When rock-salt strontium sulfide (Fm-3m, #225) is calculated with DFT-PBEsol, the cell parameter a is 5.970 Å, the crystallographic density Dx is 3.736 g/cm^3, the mean nearest-neighbour distance is 2.985 Å and the S–neighbour distance averaged over the 6 closest atoms is 2.985 Å. Experiment gives it a = 6.02 Å (298 K) and a density of 3.643 g/cm³. We ran DFT-HSE06 on a two-dimensional (2D) nanosheet of ZnAl2P2I2 (Fmm2, #42) (1-layer) (remark: doubtful) and found that its E_vac − E_CBM is 3.18 eV. We ran PBE+D3(BJ) on a two-dimensional (2D) nanosheet of ZrSSe (P3m1, #156) (2-layer slab) and found that its hole effective mass (harmonic mean over directions) is 0.210 mₑ. We ran SevenNet-l3i5 (machine-learned potential) on a neutral Al vacancy (site 3 of 3) in GaAl3O6 (R3) (40-atom cell, from the pure elements) and found that its defect formation enthalpy ΔHf is 11.41 eV. When TaSiC2 (P6_3mc, #186) is calculated with DFT-PBE (remark: doubtful: it includes the strain energy of another functional's geometry), the formation energy is 0.08 eV atom⁻¹. We ran DFT-PBE on the (11-20) face of In3Ga2PAs4 (R3m, #160) (4.2 Å thick film) and found that its valence band maximum below the vacuum level is 5.22 eV. When the point defect Al_Sn in SnSi2Ge3 (P3m1, #156) (sublattice concentration 1/4) is calculated with DFT-PBEsol (remark: doubtful: it includes the strain energy of another functional's geometry), the substitutional energy is -0.21 eV. When TlTiAsSe5 (P-1, #2) is calculated with DFT-PBE (remark: doubtful), the hole effective mass (harmonic mean over directions) is 1.145 mₑ.